DFT results

| Crystal | Functional | Result |
|---|---|---|
| cubic LiZn(100)/tetragonal InGaSb2(100) [zincblende (110)] interface | r2SCAN+rVV10 | shortest distance across 2.48 Å; interface dipole -1.03 eV |
| tetragonal Pt2Si(100)/tetragonal InGaAs2(100) [zincblende (110)] interface | r2SCAN+rVV10 | shortest distance across 2.44 Å; interface dipole 1.00 eV |
| P213 CoSi(110) on R-3m RbErS2(10-14) | r2SCAN+rVV10 | shortest distance across 2.25 Å; interface dipole 1.87 eV |
| tetragonal TiAl3(112)/tetragonal CuAlS2(110) interface | r2SCAN+rVV10 | shortest distance across 2.35 Å; interface dipole -0.54 eV |
| Cmcm NiB(111) on P-3m1 Pr2O2S(01-11) | r2SCAN+rVV10 | shortest distance across 1.43 Å; interface dipole 1.94 eV |
| hexagonal WC(10-10)/orthorhombic YF3(010) interface | r2SCAN+rVV10 | shortest distance across 2.70 Å; interface dipole 0.09 eV |
| P63/mmc Pm(0001) on F-43m SiC(110) | r2SCAN+rVV10 | shortest distance across 2.32 Å; interface dipole -1.95 eV |
| cubic Pt(100)/trigonal Nd2O2S(01-11) interface | r2SCAN+rVV10 | shortest distance across 2.10 Å; interface dipole 2.00 eV |
| cubic NdSe(100)/hexagonal LiPd(10-10) interface | r2SCAN+rVV10 | shortest distance across 2.67 Å |
| cubic Au(111)/triclinic Te3SeO8(001) interface | r2SCAN+rVV10 | shortest distance across 2.74 Å; interface dipole 0.74 eV |
| Pmmn Cu3Ge(001) on Immm CsO(010) | r2SCAN+rVV10 | shortest distance across 1.79 Å; interface dipole 2.27 eV |
| hexagonal TaB2(10-11)/cubic Lu2O3(110) interface | r2SCAN+rVV10 | shortest distance across 1.47 Å; interface dipole 2.01 eV |
| cubic LuPd(110)/cubic Ag2O(110) interface | r2SCAN+rVV10 | shortest distance across 2.05 Å; interface dipole -0.36 eV |
| cubic LaB6(111)/trigonal SnS2(0001) interface | r2SCAN+rVV10 | shortest distance across 2.01 Å; interface dipole -1.23 eV |
| Fm-3m TiC(100) on P4/nmm SnO(001) | r2SCAN+rVV10 | shortest distance across 2.11 Å; interface dipole 0.77 eV |
| Imm2 Cu2SnTe3(010) on Pnma Ca2Ge(011) | r2SCAN+rVV10 | shortest distance across 2.39 Å; interface dipole 1.96 eV |